Calculated properties

Formula & Space group & Case & Functional & Result \\
\hline
Y2Pd5Ag & I4/mmm & neutral Y-on-Ag antisite, 32-atom cell & optB86b-vdW & DOS near E$_F$ (about ±0.4 eV) 0.288 states/eV per atom \\
Al$_3$V$_2$(001) surface & P4$_1$32, No. 213 & 6.6 Å thin film & DFT (PBEsol) & DOS near E$_F$ (about ±0.2 eV) 0.928 states/eV per atom \\